Simulation summary

We ran DFT (r2SCAN) on SrRu2H6 (Pnma) (temperature: 300) and found that its lattice thermal conductivity in its best direction at 300 K by the Boltzmann equation in r2SCAN is 4.58 W/(m K), its mean lattice thermal conductivity with one isotope of each element at 300 K by the Boltzmann equation in r2SCAN is 4.50 W/(m K), its share of the heat-carrying phonons' scattering that is by four-phonon collisions at 300 K by the Boltzmann equation in r2SCAN is 20.0 %, its free path beyond which half of the heat is carried at 300 K by the Boltzmann equation in r2SCAN is 55.8 nm, its lattice thermal conductivity along a at 300 K by the Boltzmann equation in r2SCAN is 4.35 W/(m K) and its lattice thermal conductivity along b at 300 K by the Boltzmann equation in r2SCAN is 4.13 W/(m K). When Mg3TeO6 (#148) (temperature: 300) is calculated with DFT (r2SCAN), the lattice thermal conductivity in its best direction at 300 K by the Boltzmann equation in r2SCAN is 8.40 W/(m K), the mean lattice thermal conductivity with one isotope of each element at 300 K by the Boltzmann equation in r2SCAN is 8.49 W/(m K), the share of the heat-carrying phonons' scattering that is by four-phonon collisions at 300 K by the Boltzmann equation in r2SCAN is 5.0 %, the free path beyond which half of the heat is carried at 300 K by the Boltzmann equation in r2SCAN is 44.6 nm, the lattice thermal conductivity along a at 300 K by the Boltzmann equation in r2SCAN is 8.39 W/(m K) and the lattice thermal conductivity along b at 300 K by the Boltzmann equation in r2SCAN is 8.39 W/(m K). When PaCoPb (#216) (temperature: 300) is calculated with DFT (r2SCAN), the lattice thermal conductivity in its best direction at 300 K by the Boltzmann equation in r2SCAN is 9.34 W/(m K), the mean lattice thermal conductivity with one isotope of each element at 300 K by the Boltzmann equation in r2SCAN is 9.34 W/(m K), the share of the heat-carrying phonons' scattering that is by four-phonon collisions at 300 K by the Boltzmann equation in r2SCAN is 4.0 %, the free path beyond which half of the heat is carried at 300 K by the Boltzmann equation in r2SCAN is 21.2 nm, the lattice thermal conductivity along a at 300 K by the Boltzmann equation in r2SCAN is 9.34 W/(m K) and the lattice thermal conductivity along b at 300 K by the Boltzmann equation in r2SCAN is 9.34 W/(m K). We ran DFT (r2SCAN) on MoO3 (#197) (temperature: 300) and found that its lattice thermal conductivity in its best direction at 300 K by the Boltzmann equation in r2SCAN is 5.06 W/(m K), its mean lattice thermal conductivity with one isotope of each element at 300 K by the Boltzmann equation in r2SCAN is 5.42 W/(m K), its share of the heat-carrying phonons' scattering that is by four-phonon collisions at 300 K by the Boltzmann equation in r2SCAN is 6.4 %, its free path beyond which half of the heat is carried at 300 K by the Boltzmann equation in r2SCAN is 14.0 nm, its lattice thermal conductivity along a at 300 K by the Boltzmann equation in r2SCAN is 5.06 W/(m K) and its lattice thermal conductivity along b at 300 K by the Boltzmann equation in r2SCAN is 5.06 W/(m K). We ran r2SCAN+rVV10 on NaAg3Si2O6 (Pca21) (temperature: 300) and found that its lattice thermal conductivity in its best direction at 300 K by the Boltzmann equation in r2SCAN is 1.55 W/(m K), its mean lattice thermal conductivity with one isotope of each element at 300 K by the Boltzmann equation in r2SCAN is 1.14 W/(m K), its share of the heat-carrying phonons' scattering that is by four-phonon collisions at 300 K by the Boltzmann equation in r2SCAN is 13.4 %, its free path beyond which half of the heat is carried at 300 K by the Boltzmann equation in r2SCAN is 1.7 nm, its lattice thermal conductivity along a at 300 K by the Boltzmann equation in r2SCAN is 0.84 W/(m K) and its lattice thermal conductivity along b at 300 K by the Boltzmann equation in r2SCAN is 1.55 W/(m K). We ran DFT (r2SCAN) on Li2PtO3 (#70) (temperature: 300) and found that its lattice thermal conductivity in its best direction at 300 K by the Boltzmann equation in r2SCAN is 4.44 W/(m K), its mean lattice thermal conductivity with one isotope of each element at 300 K by the Boltzmann equation in r2SCAN is 4.16 W/(m K), its share of the heat-carrying phonons' scattering that is by four-phonon collisions at 300 K by the Boltzmann equation in r2SCAN is 15.2 %, its free path beyond which half of the heat is carried at 300 K by the Boltzmann equation in r2SCAN is 44.9 nm, its lattice thermal conductivity along a at 300 K by the Boltzmann equation in r2SCAN is 3.84 W/(m K) and its lattice thermal conductivity along b at 300 K by the Boltzmann equation in r2SCAN is 4.44 W/(m K). We ran DFT (r2SCAN) on beta-NaFeO2-type ZnGeN2 (temperature: 300) and found that its lattice thermal conductivity in its best direction at 300 K by the Boltzmann equation in r2SCAN is 66.59 W/(m K), its mean lattice thermal conductivity with one isotope of each element at 300 K by the Boltzmann equation in r2SCAN is 68.76 W/(m K), its share of the heat-carrying phonons' scattering that is by four-phonon collisions at 300 K by the Boltzmann equation in r2SCAN is 3.7 %, its free path beyond which half of the heat is carried at 300 K by the Boltzmann equation in r2SCAN is 454.4 nm, its lattice thermal conductivity along a at 300 K by the Boltzmann equation in r2SCAN is 61.69 W/(m K) and its lattice thermal conductivity along b at 300 K by the Boltzmann equation in r2SCAN is 62.94 W/(m K). We ran DFT (r2SCAN) on calcite-type GaBO3 (R-3c) (temperature: 300) and found that its lattice thermal conductivity in its best direction at 300 K by the Boltzmann equation in r2SCAN is 17.49 W/(m K), its mean lattice thermal conductivity with one isotope of each element at 300 K by the Boltzmann equation in r2SCAN is 17.46 W/(m K), its share of the heat-carrying phonons' scattering that is by four-phonon collisions at 300 K by the Boltzmann equation in r2SCAN is 2.9 %, its free path beyond which half of the heat is carried at 300 K by the Boltzmann equation in r2SCAN is 38.8 nm, its lattice thermal conductivity along a at 300 K by the Boltzmann equation in r2SCAN is 16.93 W/(m K) and its lattice thermal conductivity along b at 300 K by the Boltzmann equation in r2SCAN is 16.93 W/(m K). We ran r2SCAN+rVV10 on Cs2ZnSnTe4 (I-42m) and found that its lattice thermal conductivity in its best direction at 300 K by the Boltzmann equation in r2SCAN is 1.92 W/(m K). When WO2 (#194) (temperature: 300) is calculated with r2SCAN+rVV10, the lattice thermal conductivity in its best direction at 300 K by the Boltzmann equation in r2SCAN is 257.95 W/(m K), the mean lattice thermal conductivity with one isotope of each element at 300 K by the Boltzmann equation in r2SCAN is 185.40 W/(m K), the share of the heat-carrying phonons' scattering that is by four-phonon collisions at 300 K by the Boltzmann equation in r2SCAN is 2.0 %, the free path beyond which half of the heat is carried at 300 K by the Boltzmann equation in r2SCAN is 224.3 nm, the lattice thermal conductivity along a at 300 K by the Boltzmann equation in r2SCAN is 257.95 W/(m K) and the lattice thermal conductivity along b at 300 K by the Boltzmann equation in r2SCAN is 257.95 W/(m K). When MgBe2S3 (Cc) is calculated with r2SCAN+rVV10, the lattice thermal conductivity in its best direction at 300 K by the Boltzmann equation in r2SCAN is 22.51 W/(m K). We ran DFT (r2SCAN) on RbZn2InO4 (#166) (temperature: 300) and found that its lattice thermal conductivity in its best direction at 300 K by the Boltzmann equation in r2SCAN is 13.34 W/(m K), its mean lattice thermal conductivity with one isotope of each element at 300 K by the Boltzmann equation in r2SCAN is 11.91 W/(m K), its share of the heat-carrying phonons' scattering that is by four-phonon collisions at 300 K by the Boltzmann equation in r2SCAN is 7.6 %, its free path beyond which half of the heat is carried at 300 K by the Boltzmann equation in r2SCAN is 44.0 nm, its lattice thermal conductivity along a at 300 K by the Boltzmann equation in r2SCAN is 13.34 W/(m K) and its lattice thermal conductivity along b at 300 K by the Boltzmann equation in r2SCAN is 13.34 W/(m K). When Mg2HgTe3 (Cc) is calculated with r2SCAN+rVV10, the lattice thermal conductivity in its best direction at 300 K by the Boltzmann equation in r2SCAN is 1.29 W/(m K). We ran r2SCAN+rVV10 on Cu2SiTe3 (#36) (temperature: 300) and found that its lattice thermal conductivity in its best direction at 300 K by the Boltzmann equation in r2SCAN is 7.92 W/(m K), its mean lattice thermal conductivity with one isotope of each element at 300 K by the Boltzmann equation in r2SCAN is 7.74 W/(m K), its share of the heat-carrying phonons' scattering that is by four-phonon collisions at 300 K by the Boltzmann equation in r2SCAN is 15.6 %, its free path beyond which half of the heat is carried at 300 K by the Boltzmann equation in r2SCAN is 135.8 nm, its lattice thermal conductivity along a at 300 K by the Boltzmann equation in r2SCAN is 7.68 W/(m K) and its lattice thermal conductivity along b at 300 K by the Boltzmann equation in r2SCAN is 7.12 W/(m K). When ZnBeS2 (#122) (temperature: 300) is calculated with DFT (r2SCAN), the lattice thermal conductivity in its best direction at 300 K by the Boltzmann equation in r2SCAN is 21.19 W/(m K), the mean lattice thermal conductivity with one isotope of each element at 300 K by the Boltzmann equation in r2SCAN is 22.21 W/(m K), the share of the heat-carrying phonons' scattering that is by four-phonon collisions at 300 K by the Boltzmann equation in r2SCAN is 7.0 %, the free path beyond which half of the heat is carried at 300 K by the Boltzmann equation in r2SCAN is 245.3 nm, the lattice thermal conductivity along a at 300 K by the Boltzmann equation in r2SCAN is 21.19 W/(m K) and the lattice thermal conductivity along b at 300 K by the Boltzmann equation in r2SCAN is 21.19 W/(m K). When Tb2OBr3 (#12) is calculated with r2SCAN+rVV10, the lattice thermal conductivity in its best direction at 300 K by the Boltzmann equation in r2SCAN is 4.60 W/(m K).